Calculated properties

RhCu₇ in No. 225; GFN1-xTB (tight binding) (remark: without LO-TO splitting); maximum zone-center phonon frequency (no LO-TO splitting) 179 cm^-1
Rh3CuAl2 in P3m1; PBEsol (remark: without LO-TO splitting); maximum zone-center phonon frequency (no LO-TO splitting) 399 cm^-1
NiAg₃Cu₄ in No. 25; PET-OMat-S (machine-learned potential) (remark: without LO-TO splitting); maximum zone-center phonon frequency (no LO-TO splitting) 216 cm^-1
Hg₄P₆N₁₂O in No. 217; LDA (remark: without LO-TO splitting); maximum zone-center phonon frequency (no LO-TO splitting) 1154 cm^-1